Simulation summary

We ran MACE-MPA-0 (machine-learned potential) on TaVCN in #25 and found that its shear modulus (Hill average) is 95.79 GPa, its Young's modulus (Hill average) is 260.6 GPa, its Poisson's ratio (Hill average) is 0.360, its longitudinal speed of sound in a polycrystal is 6.441 km/s, its transverse speed of sound in a polycrystal is 3.011 km/s and its elastic Debye temperature is 466.4 K.
When pyrochlore bismuth stannate is calculated with PBE+D3, the hole mass (harmonic mean over directions) is 3.374 m_e.